Computed values

Q: What does r²SCAN+rVV10 give for initially bare monoclinic HfO2(-111), after adsorbing 3.1 HCl per nm² (1.31 nm² cell) (remark: a rebuilt layer, which a real surface needn't reach)?
A: The mean Bader charge (added H bonded to 1 O) is 0.62 e and the mean H-O bond length (added H bonded to 1 O) is 0.974 Å.